Calculated properties

| Formula | Space group | System | Method | Remark | Result |
|---|---|---|---|---|---|
| gaseous CoF(OH) | - | name: fluoro(hydroxo)cobalt | B2GP-PLYP-D3(BJ)//ωB97X-D3(BJ) | not checked against measurements; spin-contaminated | anion vertical detachment energy 1.53 eV |
| one Mo atom on free-standing monolayer 1T-PtS2 with one S vacancy in the upper face | - | - | r2SCAN+rVV10 | this method missed its lab check; a lower state that displaces an atom of the sheet isn't counted | binding energy (at its deepest site, against the free atom, positive if bound) 4.09 eV; energy relative to bulk Mo (at its deepest site) 1.91 eV; energy relative to an adatom on the pristine sheet (at its deepest site) -2.17 eV |
| reaction Rh(hfac)(CO)2(g) + 2 CH3OH(g) → Rh(s) + 3/2 C2H2(g) + 6 CO(g) + 6 HF(g) | - | hfac: hexafluoroacetylacetonate | RPBE//rev-vdW-DF2 | this method missed its lab check, putting depositions too far uphill | electronic reaction energy 5.00 eV; reaction free energy with each gas at 1 bar (200 °C) -3.39 eV; reaction free energy with each gas at 1 bar (300 °C) -4.97 eV; reaction free energy with each gas at 1 bar (400 °C) -6.54 eV |
| BN adsorbed on Al-terminated Al3Ti(110) | - | - | rev-vdW-DF2 | - | net Bader charge on the adsorbate -2.62 e; work function change on adsorption (one adsorbate per 1.4 nm²) 0.07 eV; highest harmonic wavenumber of the adsorbate 1093 cm-1 |
| the reaction SiCl3F* → SiCl3* + F* on Si-terminated Mo5Si3(110) | - | - | r2SCAN+rVV10//rev-vdW-DF2 | the same calculation in rev-vdW-DF2 missed its lab check | activation barrier from the adsorbed reactant 0.91 eV; energy of the transition state relative to the gas-phase reactant 0.50 eV |
| alpha-Al2O3 | R-3c | Ge on Al's site next to a vacancy of O, charge 0, spin 1/2, about C1 symmetry, nucleus: O with 3 Al at 1.81 to 1.92 Å, 2.31 Å from the atom with the most spin | HSE | - | isotropic ¹⁷O hyperfine coupling a -32.9 MHz; axial ¹⁷O hyperfine coupling b (A∥ = a + 2b) -6.36 MHz; quadrupole coupling eQVzz/h of ¹⁷O 2.72 MHz; field-gradient asymmetry η 0.78; net spin on the atom (in its Voronoi cell) 0.041 electrons; net s spin on the atom (in its PAW sphere) 0.004 electrons |
| the fcc Cu(111) / CsCl-type ScAl(110) junction | - | listed from the bottom up, matched at 20:7 surface cells, strained by up to 0.9%, each crystal's close-packed rows turned from the last one's by 6° | r²SCAN | an idealized interface | interlayer spacing (between the lower Cu and the upper ScAl) 2.21 Å; shortest Cu-Al distance (between the lower Cu and the upper ScAl) 2.38 Å; shortest Cu-Sc distance (between the lower Cu and the upper ScAl) 2.53 Å |
| unsupported 8-cation-layer ZrO2 (011) slab cleaved from the monoclinic P21/c phase | - | 2 Cl in place of one O, substitution density 1 per 38 Å² on each surface | r2SCAN+rVV10 | not checked against measurements | effective coordination number in cation layer 1 (counted from the surface, mean of both faces) 5.7; effective coordination number in cation layer 2 (counted from the surface, mean of both faces) 6.4; effective coordination number in cation layer 3 (counted from the surface, mean of both faces) 6.7; effective coordination number in cation layer 4 (counted from the surface, mean of both faces) 6.7 |
| underdense amorphous InGaZnO4 of density 5.53 g/cm³ | - | O atom (bonded to 1 In, 1 Ga and 1 Zn; 3.36 Å from the defect) at an O vacancy holding one H (charge +1; as H on metal; the missing O was bonded to 3 Ga and 1 Zn; nearest metals Ga at 2.1 Å, Zn at 2.2 Å, Ga at 2.4 Å, Ga at 2.5 Å and Ga at 3.1 Å) | r²SCAN | not checked against measurements; a learned potential made the glass; the structure isn't a minimum in HSE06; without the cell's charged background, about 0.2 eV higher per unit of positive charge; with the core hole its sign may differ | initial-state O 1s binding-energy shift (relative to its element's mean in the defect-free film) 0.19 eV; initial-state O 1s binding-energy shift (relative to the same atom without the defect) 0.43 eV |
| C | Fd-3m, #227 | substitutional oxygen impurity, charge state -2 | r²SCAN | - | distance from O to C (the 2 nearest C) 1.37 Å; stretching force constant between O and C (the 2 nearest C) 20.6 eV/Å²; distance from O to C (the 3rd to 4th nearest C) 2.12 Å; stretching force constant between O and C (the 3rd to 4th nearest C) 9.9 eV/Å² |
| solid Cu2(C10H22N3)2 (C10H22N3 has SMILES CC(C)N=C([N-]C(C)C)NC(C)C) | - | molecular solid, C2/c, 2 f.u. per primitive cell | rev-vdW-DF2 | - | mean Cu-N bond length 1.874 Å; mean bridged Cu-Cu distance 2.420 Å; shortest intermolecular H-H contact 2.15 Å; shortest intermolecular C-H contact 2.84 Å; shortest intermolecular N-H contact 2.93 Å; shortest intermolecular Cu-C contact 3.76 Å |
| AlN(10-10) with one NH2 on each surface Al atom and one H on each surface N atom | - | Al atom (in AlClH2N; bonded to N and Cl, and to 2 N of the surface) of the adsorbed product of the step N-AlMeCl* + NH3 → N-AlCl(NH2)* + CH4 (earlier: AlMe2Cl monomer binds at N-H and loses Me as CH4), 1.08 nm⁻² coverage | PBEsol ΔSCF on r2SCAN+rVV10 geometries | its lab check passed, but had no case like this; the product may have lower forms | core-level Al 2p3/2 binding-energy shift (relative to the substrate's own line) 0.69 eV |
| gaseous Co(PF3)3 | - | name: tris(trifluorophosphine)cobalt | ωB97M-V//ωB97X-D3(BJ) | - | Co 3d share of the extra electron's orbital in the relaxed anion 75 %; P 3p share of the extra electron's orbital in the relaxed anion 12 %; P 3s share of the extra electron's orbital in the relaxed anion 4 %; share of the extra electron's orbital in the relaxed anion that lies outside the free atoms' occupied shells 5 %; root-mean-square radius of the extra electron's orbital in the relaxed anion 1.3 Å |
| bare m-HfO2(-111) surface | - | one impact of a neutral 5 eV F atom, incident along the normal, on a line that passes 0.80 Å from O 1.2 Å below the top and 1.59 Å from Hf 1.2 Å below the top, slab at 0 K, at the moment of the greatest force on the projectile | r2SCAN molecular dynamics | one trajectory, not a mean | force on the projectile 13.5 eV/Å; distance from the projectile to the nearest O atom 1.67 Å; depth of the projectile (below the host's highest atom, negative above it) 0.27 Å |
| amorphous In-Ga-Zn-O (In:Ga:Zn = 2:1:3) | - | In atom (neighbours O at 2.03, 2.17, 2.17, 2.22, 2.24 and 2.39 Å; nearest metal Zn at 2.89 Å), quenched structure 2, no defects | r²SCAN | not checked against measurements; a learned potential made the glass | initial-state In 1s binding-energy shift (relative to its element's mean in the defect-free film) 0.27 eV |
| Mo adatom on freestanding h-BN monolayer with a one-ring, six-atom pore, 6 rim atoms each bonded to one H | - | adatom at its binding site | r2SCAN+rVV10 | this method missed its lab check | distance from the sheet's mid-plane 2.40 Å |
| F⁺ + CF3CHCF + 2e⁻ channel in electron ionization of gaseous CF3CH=CF2 | - | parent molecule: 1,1,3,3,3-pentafluoropropene | ωB97M-V//ωB97X-D3(BJ) | - | thermochemical threshold energy at 0 K 22.98 eV |
| MgO | - | niobium substituting for magnesium, N_defect = 1e20 cm^-3, charge state +3, free-carrier scattering omitted | HSE06 (partly with r2SCAN force constants) + T-matrix and Boltzmann transport | the same calculation in r2SCAN missed its lab check on dopants that give free carriers | mean phonon-defect scattering rate from the mass change alone (2 THz) 1.0 ns⁻¹; mean phonon-defect scattering rate from the mass change alone (3 THz) 9.8 ns⁻¹; mean phonon-defect scattering rate from the mass change alone (4 THz) 100 ns⁻¹; mean phonon-defect scattering rate from the mass change alone (6 THz) 100 ns⁻¹; mean phonon-defect scattering rate from the mass change alone (8 THz) 31 ns⁻¹; mean phonon-defect scattering rate from the mass change alone (12 THz) 20 ns⁻¹ |
| gaseous Ni(CO)2(PMe3)⁻ | - | doublet, anion of: dicarbonyl(trimethylphosphine)nickel | ωB97X-D3(BJ) | - | Hirshfeld charge on the Ni atom -0.28 e; Hirshfeld charge on each carbonyl ligand -0.33 e; Hirshfeld charge on the trimethylphosphine ligand -0.05 e; Hirshfeld spin population on the Ni atom 0.14; Hirshfeld spin population on each carbonyl ligand 0.34; Hirshfeld spin population on the trimethylphosphine ligand 0.18 |
| SiH4 adsorbed on the Co(0001) surface | - | - | r2SCAN+rVV10//rev-vdW-DF2 | the same calculation in rev-vdW-DF2 missed its lab check on binding energies; some starts fell apart, so it may be short-lived | harmonic free energy of adsorption at 10 Pa (200 °C) -1.04 eV; harmonic free energy of adsorption at 10 Pa (300 °C) -0.83 eV; harmonic free energy of adsorption at 10 Pa (400 °C) -0.62 eV |
| KCu4S3 | P4/mmm, #123 | at the r2SCAN equilibrium geometry | HSE06 + Boltzmann transport with a constant mean free path | the same calculation in r2SCAN missed its lab check; so anisotropic that a polycrystal's value can lie far from the mean | ordinary weak-field Hall coefficient at 295 K (negative if electron-like) (field along a) 10.7 ×10⁻¹⁰ m³/C; ordinary weak-field Hall coefficient at 295 K (negative if electron-like) (field along c) 7.18 ×10⁻¹⁰ m³/C; ordinary weak-field Hall coefficient at 295 K (negative if electron-like) (averaged over directions) 9.53 ×10⁻¹⁰ m³/C |
| clean Cu(111) | - | isopropoxodimethylaluminium adsorbed on a full inhibitor layer of acetic acid (bound by AcOH → C2H3O2* + ½ H2; 6.7 per nm²), less one molecule per cell,, lateral cell area: 1.48 nm² | r2SCAN+rVV10 | - | shortest distance from the molecule's C to the surface's Cu 2.33 Å; shortest distance from the molecule's Al to an inhibitor's O 1.83 Å; height of the precursor's Al above the undisturbed layer's top heavy atom 0.1 Å; net Bader charge of the adsorbed molecule 0.21 e |
| Gd,Ge-codoped m-ZrO2 (P21/c), 12.5% Gd and 6.25% Ge per cation site, compensating V_O on 3.12% of O sites | - | unstressed, disorder represented by a single Zr26Gd4Ge2O62 quasirandom cell | r2SCAN+rVV10 | not checked against measurements | Hill bulk modulus 182 GPa; Hill shear modulus 77 GPa |
| the gas-phase reaction GaMe3 + H2O → GaMe2(OH) + CH4 | - | - | CCSD(T)//PBE0-D3(BJ) | not checked against measurements; the barrier from the reactants' complex may be much higher | activation enthalpy at 298 K (one step, from separated reactants) 49.5 kJ/mol |
| Al_i diffusion along the Σ3 (112)[1-10] symmetric tilt boundary in RhAl (CsCl type) | - | - | r²SCAN | not checked against measurements | segregation energy from the same defect in bulk RhAl (negative if bound) -3.16 eV |
| gas-phase dissociation In(allyl)Me2⁻ (rearranged) → InMe2⁻ + allyl | - | - | ωB97M-V//ωB97X-D3(BJ) | not checked against measurements | dissociation energy at 0 K 1.32 eV |
| CH3C adlayer on the Ni-terminated δ-Ni2Si(100) surface (lattice parameters b < a < c) | - | simulation cell of 1.05 nm² in the surface plane | optB88-vdW//rev-vdW-DF2 | not checked against measurements; lies above a mixture of thinner and denser layers in rev-vdW-DF2 | mean formation energy per adsorbate (3.8 per nm², against CH4(g) and H2(g)) 2.41 eV; mean formation energy per adsorbate (6.7 per nm², against CH4(g) and H2(g)) 2.40 eV |
| the reaction Ru(EtCp)* + O* → Ru(cyclo[C(CHCH3)CHCHCHCH])* + OH* on Ru(0001) | - | - | rev-vdW-DF2 | this method missed its lab check; the barrier may be too low, as DFT didn't follow the whole path | activation barrier from the separately adsorbed reactants 1.49 eV |
| first transition state in the aqueous cleavage of the Si-O bond of Si(OH)3-OH by HF | - | 2 further explicit waters, etchant at 1 mol/L, associative path; at this point: Si-F forms and 2 H transfers | ωB97M-V/SMD//B3LYP-D4 | - | Si-O Wiberg bond order (bond to the leaving group) 0.67; intrinsic atomic orbital charge on the central Si 1.92 e; intrinsic atomic orbital charge on the leaving O -0.89 e; Si-F Wiberg bond order (forming bond) 0.24 |
| B-Ta2O5 | C2/c, #15 | gallium substituting for tantalum, chemical potentials referenced to the elemental phases | rev-vdW-DF2 with HSE06 band edges | not checked against measurements | formation energy with Fermi level in mid gap 5.58 eV; most stable charge with Fermi level in mid gap -2 e |
| the transition state of the gas-phase protolysis Ru(EtCp)2 + CH3OH → Ru(CH3O)(EtCp) + EtCpH | - | singlet path; EtCpH: 1-ethylcyclopentadiene | ωB97X-D3(BJ) | - | Ru-C distance (breaking bond) 2.30 Å; Ru-C Mayer bond order (breaking bond) 1.18; H-O distance (breaking bond) 1.33 Å; H-O Mayer bond order (breaking bond) 0.30; Ru-O distance (forming bond) 2.10 Å; Ru-O Mayer bond order (forming bond) 0.42 |
| (Gd, Ta) co-doped monoclinic ZrO2 (P21/c) with 12.5% Gd and 12.5% Ta on the cation sites | - | unstressed, disorder represented by a single Zr24Gd4Ta4O64 quasirandom cell | HSE06 on r2SCAN+rVV10 geometries | not checked against measurements; 4f levels left out | calculated band gap (counting any defect levels) 4.99 eV |